Simulation summary

GLLB-SC gives LiAg2TaSe4 (space group I-4) (-4.5% uniaxial strain along [100]) (remark: doubtful) a m_e* of 0.68 m₀.

DFT-HSE06 predicts that Ca3WO6 (space group P21/c) (+1.5% biaxial strain in the (100) plane, other dimensions held) has a theoretical minimum direct band gap of 4.908 eV, a strain energy E_s of 4.930 meV per atom and a mean in-plane stress σ_∥ (positive = tensile) of 4.298 GPa.

DFT-HSE06 gives Cd2LaAuTe4 (space group P2/m) (remark: doubtful: it includes the strain energy of another functional's geometry) an E_form of -0.7 eV/atom.

rev-vdW-DF2 gives Se2F (space group C2/m) a D_calc of 4.945 g cm⁻³, a mean nearest-neighbour (NN) spacing of 2.354 Å, a unit-cell edge length a of 10.97 Å, a cell parameter along the b axis of 3.444 Å, a lattice parameter c of 7.604 Å and an angle β between the conventional lattice vectors a and c of 124.1 deg.